DFT results

At the a search for surface states (r2SCAN) level, CdZn2O3 (Cc) (remark: may differ on a face or cut of like energy) shows a calculated in-gap extent of unoccupied surface states below the bulk CBM of 0.00 eV, a calculated energy by which filled surface states extend into the bandgap of 0.10 eV and a calculated portion of the bandgap spanned by surface states of 0.10 eV.